First-principles data

crystal, symmetry, case, method, work function φ [eV]
LaMg4Cu(10-10) surface, No. 189, "LaMg2Cu-terminated, with Mg beneath", r2SCAN, 3.29
Hf2ZrN2(0001) surface, No. 166, "Hf-terminated, with N beneath", r2SCAN, 4.66